{"compound": "Hf₀.₅Zr₀.₅O₂ in the antipolar Pbca structure with a cation-site Ce doping level of 6.25%", "system": "clamped to the polar phase's (001) plane at +2% biaxial strain, in its own lowest orientation, one quasi-random Hf15Zr15Ce2O64 cell", "method": "r²SCAN+rVV10", "mean Bader charge on Ce atoms [e]": 2.41, "mean Bader charge on Hf atoms [e]": 2.73, "mean Bader charge on Zr atoms [e]": 2.69, "mean Bader charge on O atoms [e]": -1.35}
{"compound": "CH2CNC adsorbed on Ru(0001) precovered with 3.9 CN per nm²", "system": "1.02 nm² cell", "method": "optB88-vdW//rev-vdW-DF2", "remark": "the same calculation in rev-vdW-DF2 missed its lab check on clean surfaces; the layer rearranges into a higher form than its reference, and a lower one may exist", "ΔE_form with CH₄, NH₃ and H₂ gases as the energy reference [eV]": 4.33, "adsorption energy relative to that on the clean surface (positive = destabilized) [eV]": 0.50}
{"compound": "wurtzite GaN with La on 16.7% of the cation sites", "system": "(0001) film at +1% biaxial strain, one quasi-random Ga40La8N48 cell, single domain", "method": "DFT (LDA)", "remark": "not checked against measurements", "stiffness coefficient C11 [GPa]": 254, "stiffness coefficient C12 [GPa]": 119, "stiffness coefficient C13 [GPa]": 102, "stiffness coefficient C33 [GPa]": 278, "stiffness coefficient C44 [GPa]": 67}
{"compound": "GaN", "space_group": "P63mc", "system": "wurtzite structure, in biaxial tension in (11-20), equal strains in the plane, free along its normal", "method": "DFT-r2SCAN", "elastic strain energy per atom under a biaxial strain of 12% [meV/atom]": 349.1}
{"compound": "aqueous-phase Si–O bond scission in the SiO₂ cluster model Si(OH)₃-OSi(OH)₃ by HF in the presence of H₃PO₄", "system": "3 further explicit waters, etchant at 1 mol/L, its parts already together, associative path", "method": "ωB97M-V/C-PCM//B3LYP-D4", "remark": "this method missed its lab check", "reactant-complex free energy at 25 °C, referenced to the free reactants [kJ/mol]": 27.3, "free energy of TS1 (Si–F formation with H transfer) relative to the isolated reactants at 25 °C [kJ/mol]": 64.8, "free energy of intermediate 1 (adduct) at 25 °C with respect to the separated reactants [kJ/mol]": 42.9, "relative Gibbs energy of the adduct INT2 (25 °C, separated reactants as zero) [kJ/mol]": 31.4, "Gibbs free energy change from the isolated reactants to transition state 3 (silicon–oxygen bond scission) at 25 °C [kJ/mol]": 37.0, "product-complex free energy at 25 °C, referenced to the free reactants [kJ/mol]": 5.7}
{"compound": "gas-phase dissociation AsMe2(NCO) → AsMe2 + NCO", "method": "r²SCAN-D4//ωB97X-D3(BJ)", "remark": "not checked against measurements", "bond strength (BDE, 0 K) [eV]": 3.37}
{"compound": "V⁺ production in the gas phase through e⁻ + VCl → V⁺ + Cl + 2e⁻", "method": "CCSD(T)//ωB97X-D3(BJ)", "remark": "not checked against measurements", "Eth (thermochemical, 0 K) [eV]": 11.00}
{"compound": "Mo₃S₃Br", "space_group": "R3̄, #148", "system": "r2SCAN structure", "method": "r²SCAN + spin-orbit coupling", "mean Fermi velocity vF [×10⁵ m/s]": 1.62}
{"compound": "a-HfO₂ (6.7 OH/nm²)", "system": "Cl atom (bonded to Mo; accepting an H bond from O) of intact adsorbed MoOCl4, coverage 0.84 per nm²", "method": "r²SCAN ΔSCF on r²SCAN+rVV10 geometries", "remark": "its lab check passed, but had no case like this; one small patch, and a learned potential made the glass; at best metastable, as a reacted form is lower; a bond of the surface opens", "binding energy Eb of the chlorine 2p3/2 level with respect to the vacuum level of the surface without adsorbates (calibrated to one measured line) [eV]": 202.68}
{"compound": "gas-phase ion-pair formation e⁻ + AlMe(SiH3) → Al(SiH3)⁺ + CH3⁻ + e⁻", "method": "B2GP-PLYP-D3(BJ)//ωB97X-D3(BJ)", "remark": "not checked against measurements", "Eth (thermochemical, 0 K) [eV]": 9.36}
{"compound": "low-density non-crystalline InGaZnO₄ (mass density 4.75 g/cm³)", "system": "Zn atom (bonded to 5 O; to 4 O without the defect; 3.17 Å from the defect) at interstitial H (charge -1; as a hydroxyl; nearest metals Ga at 2.4 Å, Ga at 2.5 Å, Zn at 2.5 Å, Zn at 3.2 Å and In at 3.4 Å)", "method": "DFT-r2SCAN", "remark": "such values missed their lab check; a learned potential made the glass; metals trap two of the electrons, and in HSE06 such forms are almost never as stable as charge +1; includes a lasting rearrangement of the glass", "⁶⁷Zn NQCC (C_Q) [MHz]": 24.3, "quadrupolar asymmetry parameter ηQ": 0.85}
{"compound": "La₂C₃", "space_group": "I4̄3d, #220", "system": "r2SCAN structure", "method": "PBEsol + Boltzmann transport with a constant mean free path", "remark": "the same calculation in r2SCAN missed its lab check", "apparent Hall density at T = 295 K based on the magnitude of the average RH [×10²² cm⁻³]": 1.30, "Hall mobility at 295 K normalized to a 1 nm mean free path [cm2/V·s]": 1.11}
{"compound": "reaction chain-C6* → CCCCC* + C* on Si-terminated tetragonal MoSi2(112)", "system": "chain-C6: a chain of bare carbon atoms", "method": "RPBE//rev-vdW-DF2", "remark": "not checked against measurements; the surface itself rearranges", "ΔE_rxn (species adsorbed separately) [eV]": 0.81}
{"compound": "sinoite (Si₂N₂O)", "system": "oxygen–oxygen complex (O_{N}–O_{N}), in its lowest form at each charge", "method": "DFT-r2SCAN", "remark": "not checked against measurements", "defect relaxation volume in charge state -2 at EF = E_VBM [Å3]": 11.9, "relaxation volume in charge state -2 with the Fermi level at the conduction band minimum [Å3]": -9.4, "linear strain dependence of the formation energy under in-plane biaxial tension on (001), defect charge -2, Fermi level pinned at the valence band edge [meV/%]": -111, "strain derivative of the defect formation energy under uniaxial tension along [100], charge state -2, Fermi level at the VBM [meV/%]": -10}
{"compound": "interstitial molecular O₂ in amorphous indium zinc oxide (In:Zn = 1:2)", "system": "at a site beside a void where it rests at charge 0 as a triplet O2 molecule, with O bonded to In at 2.52 Å, In at 2.55 Å, and O bonded to Zn at 2.49 Å", "method": "HISS", "remark": "a learned potential made the glass; not checked against measurements, and a related check on crystals missed; one site in one model; includes a lasting rearrangement of the glass", "(0/2−) charge transition level below the CBM [eV]": 1.30, "(−/2−) charge transition level below the CBM [eV]": 1.30}
{"compound": "amorphous InGaZnO_x (In/Ga/Zn molar ratio 1/3/2)", "system": "O atom (neighbours Ga at 1.81 Å (which has 4 O), In at 2.11 Å (5 O), In at 2.24 Å (6 O)), defect-free, quenched sample 4, 1 eV broadening, energy scale calibrated to ZnO's measured peak", "method": "r²SCAN with half a core hole", "remark": "such values missed their lab check; a learned potential made the glass", "rising-edge energy at 0.25 Mb in the O K-edge absorption spectrum [eV]": 531.25, "O K-edge absorption centroid position in the 528–548 eV window [eV]": 538.45, "E_peak (O K-edge XAS, peak 1 of 3) [eV]": 533.8, "absorption peak position E_peak at the O K edge (peak 2 of 3) [eV]": 539.1, "oxygen K-edge NEXAFS peak position (3rd peak out of 3) [eV]": 543.2}
{"compound": "substitutional S at a lattice site 4.6 Å below the stepped Ir(211) surface", "method": "rev-vdW-DF2", "S height above the topmost atoms of the clean surface [Å]": -5.07, "displacement Δr of S from its nominal lattice site [Å]": 0.54, "shortest S–Ir distance [Å]": 2.35, "AIM atomic charge q_S [e]": -0.13, "largest shift in a host atom's position [Å]": 0.07}
{"compound": "t-Hf₀.₅Zr₀.₅O₂ (110) slab in vacuum (P42/nmc, 4 cation layers)", "system": "indexed on a 3.6 × 3.6 × 5.2 Å cell, Hf and Zr in alternate planes, bare, held to its symmetry", "method": "r²SCAN+rVV10", "remark": "the same calculation in HSE06 missed its lab check; keeps its phase only while its symmetry is held; the k-mesh can miss a band edge", "depth of the bulk valence band maximum below the average of the two surface vacuum levels [eV]": 8.32}
{"compound": "Nb-site W at the (112̄0) 180° domain boundary in R3c LiNbO₃", "system": "the Y wall, charge +1, defect at (0.5, 0.5, 0.5) of the non-polar parent's rhombohedral cell, one defect per 82 Å² of wall", "method": "r²SCAN on r²SCAN+rVV10 geometries", "remark": "not checked against measurements; uncorrected for its images' field, which can attract the wall", "barrier to the wall stepping through the defect in the more favorable direction [eV]": 0.212, "energy barrier for the domain wall to step through the defect in the harder direction [eV]": 0.212, "overall barrier to wall passage through the defect, lower-barrier direction [eV]": 0.293, "maximum cumulative energy rise as the domain wall passes the defect, harder direction [eV]": 0.294}
{"compound": "*IrCl(CO)₃ + *AlCl₂ → *Ir(CO)₃ + *AlCl₃ on the mixed Al/Ir-terminated IrAl(110) surface", "method": "rev-vdW-DF2", "remark": "this method missed its lab check; only an estimate, as no saddle converged", "activation barrier with respect to the separately adsorbed reactants [eV]": 0.04}
{"compound": "NiAl(110) (clean surface)", "system": "surface Al atom (bonded to 6 Ni and 2 Al, and to 2 F of the adsorbate; 0.3 Å above the adsorbate-free surface's top heavy atom) beside reacted F2 (split into 2 × F (on Al)), coverage 1.08 per nm²", "method": "PBEsol ΔSCF on r²SCAN+rVV10 geometries", "remark": "its lab check passed, but had no case like this; other products may be lower", "ΔEB(Al 2p3/2) relative to the substrate line [eV]": 1.10}
{"compound": "vapor-phase SiCl₂ insertion into a bond of MoF₆ producing Mo(SiCl₂F)F₅", "method": "transition-state theory with Eckart tunneling on PBE0-D3(BJ)//ωB97X-D3(BJ)", "remark": "the same calculation in ωB97M-V missed its lab check on rates; may be far slower at low pressure", "log10 k at 100 °C (high-pressure limit, k in cm³ molecule⁻¹ s⁻¹)": -18.5, "log10 k at 200 °C (high-pressure limit, k in cm³ molecule⁻¹ s⁻¹)": -17.5, "log10 k at 300 °C (high-pressure limit, k in cm³ molecule⁻¹ s⁻¹)": -16.9, "log10 k at 400 °C (high-pressure limit, k in cm³ molecule⁻¹ s⁻¹)": -16.5}
{"compound": "TiN(100) surface, no adsorbates or surface termination groups", "system": "reaction HfCl3* → HfCl2* + Cl* (further dissociation; following HfCl4 → HfCl3* + Cl*; the grafted Hf is bonded to one N of the surface), 1.16 nm² cell", "method": "transition-state theory on r²SCAN+rVV10", "remark": "not checked against measurements; a lower path may exist; its electronic state is in doubt", "log10(k/s⁻¹) at 100 °C": -2.0, "log10(k/s⁻¹) at 200 °C": 1.0, "log10(k/s⁻¹) at 300 °C": 3.0, "log10(k/s⁻¹) at 400 °C": 4.4}
{"compound": "ethylenediamine-assisted reaction SiF₃-OSi(OH)₃ + H2O (aq, Si-O cleavage, SiO₂ cluster model)", "system": "3 further explicit waters, etchant at 1 mol/L, associative path", "method": "r²SCAN-D4/SMD//B3LYP-D4", "remark": "this method missed its lab check", "reactant-complex free energy at 25 °C, referenced to the free reactants [kJ/mol]": -17.6, "Gibbs energy of activation Δ‡G for TS1 measured from the isolated reactants (formation of the Si-O bond, 25 °C) [kJ/mol]": -3.9, "free energy of intermediate 1 (adduct) at 25 °C with respect to the separated reactants [kJ/mol]": -22.3, "free energy at 25 °C of the second activated complex (2 hydrogen transfers) relative to the sum of the individual reactant free energies [kJ/mol]": -23.7, "relative Gibbs energy of the adduct INT2 (25 °C, separated reactants as zero) [kJ/mol]": -71.0, "free energy of the third transition state (Si–O bond forming, hydrogen transfer) with respect to the isolated reactants at 25 °C [kJ/mol]": -28.5}
{"compound": "Ga₂O₃ with an amorphous structure", "system": "Ga atom (neighbours O at 1.85, 1.89, 1.91 and 2.28 Å; H at 1.59 Å; nearest metal Ga at 2.91 Å; 1.59 Å from the defect) at an O vacancy holding one H (charge +1; as H on metal; the missing O was bonded to 3 Ga; nearest metals Ga at 1.8 Å, Ga at 2.0 Å, Ga at 2.3 Å, Ga at 3.1 Å and Ga at 3.2 Å)", "method": "DFT-r2SCAN", "remark": "not checked against measurements; a learned potential made the glass; without the cell's charged background, about 0.2 eV higher per unit of positive charge; with the core hole its sign may differ", "initial-state ΔBE(Ga 1s) vs. the Ga mean in the defect-free film [eV]": -0.18, "initial-state contribution to the Ga 1s binding energy shift, referenced to the same atom with no defect present [eV]": -0.34}
{"compound": "free-standing (011) slab of nonpolar orthorhombic (Pbcn) ZrO₂ with 7 cation layers", "system": "indexed on a 5.0 × 5.6 × 5.2 Å cell, bare", "method": "r²SCAN+rVV10", "remark": "this method missed its lab check; the Pbcn crystal isn't quite a minimum; the film left that phase as it relaxed, and what it became depends on the search", "deviation of the cation interplanar spacing d_1,2 from its bulk value (planes indexed from the surface, averaged over the two film surfaces) [%]": -22.2, "deviation of the cation interplanar spacing d_2,3 from its bulk value (planes indexed from the surface, averaged over the two film surfaces) [%]": 2.5, "deviation of the cation interplanar spacing d_3,4 from its bulk value (planes indexed from the surface, averaged over the two film surfaces) [%]": -6.4}
{"compound": "the reaction Rh(CH2CHCHCH2)Cp(g) + 1/4 CH3CH2OH(g) → Rh(s) + CpH(g) + CH2CHCHCH2(g) + 1/4 CH2CO(g)", "method": "ωB97M-V with measured sublimation enthalpies", "remark": "this method missed its lab check", "reaction enthalpy ΔH at T = 298 K [eV]": 0.00}
{"compound": "entrance-channel complex of the gas-phase MoOF₄ + AlH(CH₃)₂ → MoH(O)F₃ + Al(CH₃)₂F exchange reaction", "system": "singlet", "method": "ωB97X-V", "molybdenum–fluorine distance for the bond that the reaction cleaves [Å]": 2.01, "Mayer bond order for the molybdenum–fluorine bond that undergoes cleavage in the reaction": 0.45, "aluminum–hydrogen distance for the bond that the reaction cleaves [Å]": 1.58, "Mayer bond order for the aluminum–hydrogen bond that undergoes cleavage in the reaction": 0.95, "separation of the molybdenum and hydrogen atoms between which the reaction forms a bond [Å]": 3.99, "Mayer bond order of the new Mo–H bond made by the reaction": 0.00}
{"compound": "Se-doped ZnO (P63mc, 2.78% of O sites substituted, 1.2×10²¹ cm⁻³)", "system": "periodic array of neutral dopants, at the undoped r2SCAN lattice, no spin-orbit coupling", "method": "HSE06 on r²SCAN geometries", "remark": "not checked against measurements", "dopant-induced CB edge shift (host-core reference) [eV]": 0.082, "retained spectral weight at the conduction band minimum (CBM) [%]": 97, "percentage contribution of selenium to the conduction band minimum (CBM) [%]": 1.4}
{"compound": "electron-induced fragmentation of gas-phase TaF into F⁺, a neutral tantalum atom and 2 outgoing electrons", "method": "ωB97M-V//ωB97X-D3(BJ)", "remark": "not checked against measurements; includes a large, rough spin-orbit shift; an atom's spin-orbit lowering may be too small", "Eth (thermochemical, 0 K) [eV]": 23.34}
{"compound": "gas-phase reaction Si(CH3)3(NHSi(CH3)3) + SiH(NH2)3 → SiH(CH3)3 + Si(CH3)3(NHSi(NH2)3)", "system": "second reactant: a molecular model of a hydride on nitride; surface modeled: silicon nitride", "method": "ωB97X-D3(BJ)", "ΔS‡(298 K, 1 bar) relative to separated reactants on the singlet surface [J/(mol K)]": -228.8, "ZPE(TS) − ΣZPE(isolated reactants) for the singlet path [kJ/mol]": 13.9}
{"compound": "cyclo[CCHCHCHCH]* → cyclo[CCCHCHCH]* + H* on the Si-terminated (101̄2) surface of TaSi₂", "method": "rev-vdW-DF2", "remark": "not checked against measurements; the surface itself rearranges", "ΔE_rxn (species adsorbed separately) [eV]": -0.26}